Simulation summary

aqueous cleavage of the Sn-O bond of Sn(OH)₃-OSn(OH)₂CH₃ (a cluster model of a tin-oxo resist) by HF₂⁻, 3 additional explicit H₂O, etchant at 1 mol L⁻¹, path starting with binding of the new group at the metal center / PBE0-D3(BJ)/SMD//B3LYP-D4 (remark: this method missed its lab check; includes the metal's uptake of water; the metal may hold too few waters; forms with a further bridge, which can be much lower, were left out) / complexation free energy at 25 °C (reactant complex minus separated reactants) -23.9 kJ mol⁻¹ / free energy of the Sn–F bond-forming transition state TS1 relative to the isolated reactants at 25 °C -1.0 kJ mol⁻¹ / ΔG of the first intermediate (bond unbroken, new non-aqua ligand on the metal) vs. separated reactants at 25 °C -56.9 kJ mol⁻¹ / Gibbs free energy of TS2 (Sn–F bond formation) relative to the separated reactants at 25 °C -19.8 kJ mol⁻¹ / Gibbs energy of the 2nd intermediate with respect to the infinitely separated reactants at 25 °C (bond retained, new group other than water coordinated to the metal) -79.2 kJ mol⁻¹ / Gibbs free energy of TS3 (Sn-O bond cleavage) relative to the separated reactants at 25 °C -36.8 kJ mol⁻¹
aqueous reaction of the H₂F₃⁻ ion with Si(OH)₃-OB(OH)₂ (a model cluster for borosilicate glass) that breaks the Si–O bond, 3 additional explicit water molecules, 1 M etchant, associative mechanism / r2SCAN-D4/SMD//B3LYP-D4 (remark: this method missed its lab check) / complexation free energy at 25 °C (reactant complex minus separated reactants) -8.6 kJ mol⁻¹ / free energy of the Si–F bond-forming transition state TS1 relative to the isolated reactants at 25 °C 30.8 kJ mol⁻¹ / G_rel of the intermediate (adduct, 25 °C, separated reactants as reference) 14.3 kJ mol⁻¹ / relative Gibbs energy of TS2 at 25 °C (Si-O cleavage and 2 H transfers, separated reactants set to zero) 18.4 kJ mol⁻¹ / G(product complex) − G(separated reactants) at 25 °C -22.3 kJ mol⁻¹
aqueous cleavage of the Ge-Si bond of Ge(OH)2-Si on an edge of a ten-atom cage cut from silicon and capped with H, as on a (100) face, with Si elsewhere (a cluster model of SiGe) by water, +3 explicit H2O, pure H2O, direct, no adduct / LC-ωPBE-D3(BJ)/SMD//B3LYP-D4 (remark: this method missed its lab check) / complexation free energy at 25 °C (reactant complex minus separated reactants) 4.7 kJ mol⁻¹ / G_rel of the intermediate after bond scission and attachment of a new group to the center (25 °C, reference: separated reactants) 143.6 kJ mol⁻¹ / TS2 free energy referenced to the free reactants (H-transfer step, T = 25 °C) 138.2 kJ mol⁻¹ / G(product complex) − G(separated reactants) at 25 °C 21.7 kJ mol⁻¹
neutral Ta–O bond hydrolysis in TaO(OH)₂–OTaO(OH)₂ (Ta₂O₅ cluster model) in water, hydrolysis pathway, in pure water, 3 extra water molecules treated explicitly / ωB97M-V/C-PCM//B3LYP-D4 (remark: this method missed its lab check; includes the metal's uptake of water; the metal may hold too few waters; forms with a further bridge, which can be much lower, were left out) / complexation free energy at 25 °C (reactant complex minus separated reactants) -144.1 kJ mol⁻¹ / free energy of the activated complex relative to the isolated reactants, Ta-O rupture and H transfer, 25 °C -75.4 kJ mol⁻¹
NH₂O⁻-mediated Ge–Si bond scission in the SiGe model cluster GeH₃-SiH₃ in water, direct reaction in 1 M etchant without forming an adduct, 3 extra explicit solvent waters / PBE0-D3(BJ)/SMD//B3LYP-D4 (remark: this method missed its lab check) / complexation free energy at 25 °C (reactant complex minus separated reactants) 29.0 kJ mol⁻¹ / G_rel of the intermediate after bond scission and attachment of a new group to the center (25 °C, reference: separated reactants) 104.6 kJ mol⁻¹ / TS2 free energy referenced to the free reactants (H-transfer step, T = 25 °C) 122.5 kJ mol⁻¹ / G(product complex) − G(separated reactants) at 25 °C 38.3 kJ mol⁻¹
Si–Si bond cleavage in Si(SiH₃)₂F-SiH₃ (a cluster model of silicon) via acid hydrolysis with aqueous H₃O⁺, 3 additional explicit water molecules, 1 M etchant, associative mechanism / r2SCAN-D4/SMD//B3LYP-D4 (remark: this method missed its lab check; probably too high, as the hydronium must stay beside the bond) / complexation free energy at 25 °C (reactant complex minus separated reactants) 35.2 kJ mol⁻¹ / Gibbs free energy change from the separate reactants to transition state 2 (Si–Si bond rupture with 2 H transfers) at 25 °C 161.7 kJ mol⁻¹ / G(product complex) − G(separated reactants) at 25 °C -39.7 kJ mol⁻¹
Si–N bond cleavage by H₃PO₄ together with H₃O⁺ in the silicon nitride cluster model Si(NH₂)₂(OH)-NHSiH₃ in aqueous solution, associative route in 1 M pre-associated etchant with 3 extra explicit solvent waters / ωB97M-V/C-PCM//B3LYP-D4 (remark: this method missed its lab check) / complexation free energy at 25 °C (reactant complex minus separated reactants) -18.0 kJ mol⁻¹ / free energy of the Si–O bond-forming transition state TS1 relative to the isolated reactants at 25 °C -20.9 kJ mol⁻¹ / free-energy difference at 25 °C (first intermediate, an adduct, minus separated reactants) -85.9 kJ mol⁻¹ / TS2 free energy referenced to the free reactants (H-transfer step, T = 25 °C) -22.0 kJ mol⁻¹ / ΔG(IM2) relative to isolated reactants (adduct, T = 25 °C) -51.4 kJ mol⁻¹ / ΔG‡ for H transfer via TS3 measured from the separated reactants at 25 °C -34.9 kJ mol⁻¹
the aqueous cleavage of the Al-N bond of Al(OH)2(H2O)-NH2 (a cluster model of AlN) by HCl, 3 further explicit waters, etchant at 1 mol/L, its parts already together, a path on which the metal first binds the new group / ωB97M-V/C-PCM//B3LYP-D4 (remark: this method missed its lab check; includes the metal's uptake of water; the metal may hold too few waters) / complexation free energy at 25 °C (reactant complex minus separated reactants) -32.3 kJ mol⁻¹ / ΔG‡(TS1) vs. separated reactants (Al–Cl formation + H transfer, 25 °C) -13.8 kJ mol⁻¹ / ΔG of the intermediate vs. separated reactants (bond intact, new ligand other than H2O on the metal, 25 °C) -28.4 kJ mol⁻¹ / G_rel(TS2) at 25 °C (Al–N bond rupture, isolated reactants = 0) 7.2 kJ mol⁻¹ / G(product complex) − G(separated reactants) at 25 °C -47.2 kJ mol⁻¹
H₂F₃⁻-mediated Si–O bond scission in the SiO₂ model cluster Si(OSiH₃)(OH)F-OSiH₃ in water, 3 additional explicit water molecules, 1 M etchant, associative mechanism / ωB97M-V/C-PCM//B3LYP-D4 (remark: this method missed its lab check) / complexation free energy at 25 °C (reactant complex minus separated reactants) 21.8 kJ mol⁻¹ / free energy of the Si–F bond-forming transition state TS1 relative to the isolated reactants at 25 °C 39.5 kJ mol⁻¹ / free-energy difference at 25 °C (first intermediate, an adduct, minus separated reactants) 25.5 kJ mol⁻¹ / ΔG(IM2) relative to isolated reactants (adduct, T = 25 °C) 38.9 kJ mol⁻¹ / Gibbs free energy of TS3 (Si-O bond cleavage) relative to the separated reactants at 25 °C 40.1 kJ mol⁻¹ / G(product complex) − G(separated reactants) at 25 °C 6.2 kJ mol⁻¹
aqueous cleavage of the Si-O bond of Si(OSiH3)2(O⁻)-OSiH3 (a cluster model of SiO2 in an alkali) by F⁻, 3 additional explicit water molecules, 1 M etchant, associative mechanism / ωB97M-V/SMD//B3LYP-D4 (remark: this method missed its lab check; continuum solvation is poor at so high a charge) / complexation free energy at 25 °C (reactant complex minus separated reactants) 26.1 kJ mol⁻¹ / free energy of the Si–F bond-forming transition state TS1 relative to the isolated reactants at 25 °C 66.5 kJ mol⁻¹ / G_rel of the intermediate (adduct, 25 °C, separated reactants as reference) 48.7 kJ mol⁻¹ / G(product complex) − G(separated reactants) at 25 °C 45.6 kJ mol⁻¹
HF₂⁻-mediated Si–O bond scission in the SiO₂ model cluster Si(OH)₂F-OSi(OH)₃ in water, 6 additional explicit water molecules, 1 M etchant, associative mechanism / ωB97M-V/SMD//B3LYP-D4 (remark: this method missed its lab check) / complexation free energy at 25 °C (reactant complex minus separated reactants) -2.4 kJ mol⁻¹ / ΔG‡(TS1) vs. separated reactants (Si–F formation + H transfer, 25 °C) 32.3 kJ mol⁻¹ / G_rel of the intermediate (adduct, 25 °C, separated reactants as reference) -1.4 kJ mol⁻¹ / Gibbs free energy of TS2 (Si–O bond cleavage with H transfer) relative to the separated reactants at 25 °C 30.8 kJ mol⁻¹ / G(product complex) − G(separated reactants) at 25 °C -18.9 kJ mol⁻¹
Ge–Si bond cleavage in Ge(OH)₃-SiH₃ (SiGe cluster model) by HF₂⁻ and NH₄⁺ in aqueous solution, associative route in 1 M pre-associated etchant with 3 extra explicit solvent waters / r2SCAN-D4/SMD//B3LYP-D4 (remark: this method missed its lab check) / complexation free energy at 25 °C (reactant complex minus separated reactants) 5.7 kJ mol⁻¹ / free energy of the Ge–F bond-forming transition state TS1 relative to the isolated reactants at 25 °C 34.5 kJ mol⁻¹ / G_rel of the intermediate (adduct, 25 °C, separated reactants as reference) 20.9 kJ mol⁻¹ / relative Gibbs energy of TS2 at 25 °C (Ge-Si cleavage and 2 H transfers, separated reactants set to zero) 147.9 kJ mol⁻¹ / G(product complex) − G(separated reactants) at 25 °C 4.2 kJ mol⁻¹